Simulation summary

With HSE06, we obtain for B on Si's site next to Cl on C's site in 4H-SiC (P63mc) (in its lowest form at each charge) (remark: not checked against measurements) a formation energy relative to the unstrained crystal at -1.5% hydrostatic volume strain, defect charge 0 of 111 meV, a formation energy relative to the unstrained crystal at +1.5% hydrostatic volume strain, defect charge 0 of -114 meV, an E$_{form}$(ε$_{biax}$ = -2%) − E$_{form}$(ε$_{biax}$ = 0), (001) plane, q = 0 of 323 meV, an E$_{form}$(ε$_{biax}$ = +2%) − E$_{form}$(ε$_{biax}$ = 0), (001) plane, q = 0 of -422 meV, a change in defect formation energy at -1% strain under uniaxial stress along [100] for charge state 0, most favorable orientation of 38 meV and a change in defect formation energy at +1% strain under uniaxial stress along [100] for charge state 0, most favorable orientation of -116 meV. Calculations on the aqueous cleavage of the Ge-O bond of Ge(GeH3)(OH)2-OGeH3 (a cluster model of germanium's native oxide) by OH⁻ (3 further explicit waters, etchant at 1 mol/L, associative path) with LC-ωPBE-D3(BJ)/SMD//B3LYP-D4 (remark: this method missed its lab check; the change with temperature is unreliable) yield a log10 of the reaction rate per bond in 1/s from the Eyring equation at 80 °C with 1 M etchant of 5.1.